Simulation summary

Task: estimate the HSE06 hybrid DFT result for interstitial H near the pseudomorphic Al0.25Ga0.75N/GaN(0001) interface (5.2 Å into the Al0.25Ga0.75N from interface 2, the N face, (000-1), of GaN against Al0.25Ga0.75N, bonded to 1 Ga + 1 N at charge +1, bonded to 3 Ga at charge -1) (remark: one site in one model).
Answer: net spin moment of the cell at charge 0 1 μB, IAO charge of the H atom, charge state 0 0.04 e and highest Hirshfeld atomic spin density, on H, q = 0 0.35 μB

Q: What does harmonic transition-state theory on rev-vdW-DF2 give for the reaction of adsorbed Al(N(CH3)2)2 with adsorbed TiF4 to form adsorbed Al(N(CH3)2)2F and TiF3 on the Al-terminated (110) surface of γ-TiAl (remark: this method missed its lab check on barriers)?
A: The log10 of the site-normalized forward rate constant in s⁻¹ at unit coverages, 200 °C is 8.0, the log10 of the site-normalized forward rate constant in s⁻¹ at unit coverages, 300 °C is 8.8, the log10 of the site-normalized forward rate constant in s⁻¹ at unit coverages, 400 °C is 9.4 and the log10 of the reverse reaction rate per site in s⁻¹ at unit coverages and 300 °C is 12.2.

Q: What does HSE06 on HSE06+D3(BJ) geometries give for an added F atom (bonded to 1 Al at 1.66 Å; 0.8 Å into the amorphous Al2O3 from the interface) at an O dangling bond (backed by one Al) with F in place of the O (charge 0; 0.8 Å into the amorphous Al2O3 from the interface) in a stack of amorphous Al2O3 on monolayer MoS2 (remark: one small model of the interface)?
A: The ground-state F partial charge from intrinsic atomic orbitals is -0.60 e.

Task: estimate the r²SCAN+rVV10 result for C_Se in free-standing monolayer 1T-ZrSe2 (remark: depends on the cell's size; a carrier spreads over the cell; not checked against measurements).
Answer: formation energy when neutral (from graphite and solid Se) 4.53 eV

Q: What does optB88-vdW//rev-vdW-DF2 give for Ru(10-11): cyclo[C(CCH2)CHCH(O)CHCH]* → cyclo[C(CCH)CHCH(O)CHCH]* + H* (remark: the same calculation in rev-vdW-DF2 missed its lab check)?
A: The forward activation barrier from the adsorbed reactant is 0.44 eV.

Task: estimate the RPBE on rescaled r²SCAN geometries result for a free-standing 0.64 nm thick (110) film of Al1 Ir1 (space group No. 221) (3 atomic layers, with 7.9 Cl atoms/nm² adsorbed in an ordered layer on the top face).
Answer: DOS(EF) normalised by the number of atoms in the conductor 0.506 states/(eV atom)

Task: estimate the binary-encounter-Bethe (BEB) theory on Hartree-Fock orbitals with an ωB97M-V threshold result for gaseous SiMe2I (name: iododimethylsilicon) (remark: not checked against measurements).
Answer: total electron-impact ionization cross section at 8 eV 0.0912 Å², total electron-impact ionization cross section at 10 eV 0.486 Å², total electron-impact ionization cross section at 12 eV 1.57 Å², total electron-impact ionization cross section at 15 eV 3.57 Å², total electron-impact ionization cross section at 20 eV 7.05 Å² and total electron-impact ionization cross section at 30 eV 11.4 Å²

Task: estimate the DFT (PBEsol) result for tetragonal P42/nmc ZrO2 with Sb substituting 18.8% of the cation sites and charge-compensating vacancies on 4.69% of the O sites (stress-free, one quasi-random Zr26Sb6O61 cell) (remark: the same calculation in r2SCAN+rVV10 missed its lab check; the tetragonal cell is distorted, and is tetragonal only on average).
Answer: one third of the trace of the static dielectric tensor at fixed strain 35.1, smallest principal component of the clamped static dielectric tensor 27.0, intermediate principal value of the clamped static dielectric tensor 37.2 and highest principal static k value at fixed strain 41.3